Calculated properties

formula & space group & method & remark & calculated electronic band gap [eV] \\
\hline
AgCu$_{2}$Sn$_{3}$ & R$\bar{3}$c, no. 167 & HSEsol & - & 0.00 \\
CdI2-type VBr2 & P-3m1 & HISS & not the ground state; doubtful: the k-points may have missed a band edge, or a crossing of bands & 5.10 \\